C18H12CrN3O2 in P-1 was studied in r²SCAN+rVV10, where its volume per atom equals 9.7 Å^3/atom.

Within r²SCAN+U+rVV10, CsTl2VCl6 in R-3 is found to have a net spin moment of 0.20 μB/atom.